Simulation summary

We ran r²SCAN on a nitrogen-for-oxygen substitution (N_{O}) (site 5 of 5) in orthorhombic magnesium zirconium titanium oxide (MgZrTiO5) (#36) (5% N doping) and found that its total spin moment ms of the cell is 1 Bohr magnetons and its highest spin moment of any atom is 0.664 Bohr magnetons.